Calculated properties

CsLaSTe [R3m, #160], ε_biax = -3.6% in the (0001) plane, all other strains zero by CHGNet 0.3.0 (machine-learned potential) → E_strained − E_unstrained 15.96 meV atom⁻¹, average in-plane stress (tensile positive) -2.206 GPa
Y₂TaCo₂ [Immm, #71], ε_biax = +3% in the (001) plane, all other strains zero by SevenNet-0 (machine-learned potential) → E_strained − E_unstrained 15.97 meV atom⁻¹, average in-plane stress (tensile positive) 3.647 GPa
In₂Al₆As₆BiSb [Cm, #8], shear strain of +1.5% between the [100] and [010] directions by MACE-MPA-0+D3(BJ) (machine-learned potential) → E_strained − E_unstrained 0.390 meV atom⁻¹, shear component of the stress tensor 0.323 GPa
TaRuCo₂ [I4/mmm, #139], +0.8% isotropic strain within the (001) plane by PET-OMat-S (machine-learned potential) → E_strained − E_unstrained 2.009 meV atom⁻¹, average in-plane stress (tensile positive) 3.038 GPa